First-principles data

Within r²SCAN, interstitial O2 in low-density a-InGaZnO4 (5.53 g/cm³) (charge -1, as a superoxide ion, with O bonded to Ga at 2.29 Å, and O bonded to Zn at 2.12 Å, In at 2.20 Å) (remark: a learned potential made the glass) is found to have a O-O bond length of 1.331 Å, a highest harmonic wavenumber of the defect's atoms, with the host held of 1148 cm-1 and a mean Bader charge of that O of -0.41 e.
Within r²SCAN, interstitial O in amorphous Ga-Zn oxide (Ga:Zn = 1:2) (charge 0, as a peroxide ion, with O bonded to Ga at 1.89 Å, Zn at 2.03 Å, and O bonded to Zn at 2.05 Å, Zn at 2.23 Å, Zn at 2.24 Å) (remark: a learned potential made the glass) is found to have a O-O bond length of 1.493 Å, a highest harmonic wavenumber of the defect's atoms, with the host held of 849 cm-1 and a mean Bader charge of that O of -0.71 e.
interstitial oxygen in amorphous gallium zinc oxide (Ga:Zn = 1:5) (charge 0, as a peroxide ion, with O bonded to Zn at 1.93 Å, Zn at 2.08 Å, and O bonded to Zn at 1.94 Å, Zn at 1.98 Å) was studied in r²SCAN (remark: a learned potential made the glass), where its O-O bond length equals 1.512 Å, its highest harmonic wavenumber of the defect's atoms, with the host held equals 836 cm-1 and its mean Bader charge of that O equals -0.71 e.
a peroxide O-O bond arising from self-trapping of holes (net charge +2) in the amorphous Ga2O3 network (charge +2, as a peroxide ion, with O bonded to Ga at 2.15 Å, Ga at 2.19 Å, and O bonded to Ga at 1.93 Å, Ga at 2.01 Å) was studied in r²SCAN (remark: a learned potential made the glass), where its O-O bond length equals 1.488 Å, its highest harmonic wavenumber of the defect's atoms, with the host held equals 836 cm-1 and its mean Bader charge of that O equals -0.70 e.
Within r²SCAN, an interstitial O2 in amorphous InGaZnO_x (In:Ga:Zn = 5:1:3) (charge -1, as a superoxide ion, with O bonded to Zn at 2.13 Å, and O bonded to Zn at 2.02 Å) (remark: a learned potential made the glass; in a larger cell the conduction band may take its electrons) is found to have a O-O bond length of 1.332 Å, a highest harmonic wavenumber of the defect's atoms, with the host held of 1143 cm-1 and a mean Bader charge of that O of -0.42 e.
a peroxide defect formed by hole self-trapping (charge state +2) in amorphous In-Ga-Zn-O (In:Ga:Zn = 2:1:3) (charge +2, as a peroxide ion, with O bonded to Zn at 2.03 Å, In at 2.19 Å, In at 2.32 Å, and O bonded to In at 2.18 Å, In at 2.28 Å, In at 2.46 Å) was studied in r²SCAN (remark: a learned potential made the glass; the holes would rather be in the valence band), where its O-O bond length equals 1.514 Å, its highest harmonic wavenumber of the defect's atoms, with the host held equals 814 cm-1 and its mean Bader charge of that O equals -0.72 e.
interstitial oxygen in amorphous indium gallium oxide (In:Ga = 2:1) (charge 0, as a peroxide ion, with O bonded to In at 2.18 Å, In at 2.23 Å, In at 2.26 Å, and O bonded to In at 2.17 Å, In at 2.43 Å, In at 2.56 Å) was studied in r²SCAN (remark: a learned potential made the glass), where its O-O bond length equals 1.534 Å, its highest harmonic wavenumber of the defect's atoms, with the host held equals 804 cm-1 and its mean Bader charge of that O equals -0.73 e.
Within r²SCAN, an interstitial O2 in amorphous InGaZnO_x (In:Ga:Zn = 1:1:2) (charge 0, as a triplet O2 molecule, with O bonded to no metal, and O bonded to Zn at 2.46 Å) (remark: a learned potential made the glass) is found to have a O-O bond length of 1.212 Å, a highest harmonic wavenumber of the defect's atoms, with the host held of 1521 cm-1 and a mean Bader charge of that O of -0.07 e.
O2 as a molecular interstitial in an amorphous oxide with cation composition In:Ga = 3:1 (charge -2, as a peroxide ion, with O bonded to In at 2.18 Å, In at 2.22 Å, and O bonded to Ga at 2.25 Å, In at 2.34 Å, In at 2.34 Å) was studied in r²SCAN (remark: a learned potential made the glass), where its O-O bond length equals 1.485 Å, its highest harmonic wavenumber of the defect's atoms, with the host held equals 867 cm-1 and its mean Bader charge of that O equals -0.72 e.